| formula | system | theory | remark | quadrupole coupling C_Q of ¹⁷O [MHz] |
|---|---|---|---|---|
| low-density amorphous InGaZnO4 (5.53 g/cm³) | O atom (bonded to 1 In and 2 Zn at 1.88 to 2.15 Å), non-defective cell, melt-quench realization 2 | HSE06 on r²SCAN geometries | such values missed their lab check; a learned potential made the glass | 1.82 |